r2SCAN+rVV10 run on Rb₃Y₂ZrS₆ [C2/m] finished: Y-4d N(EF) per eV per Y atom = 0.68, Zr-4d N(EF) per eV per Zr atom = 2.13, S-3p N(EF) per eV per S atom = 0.087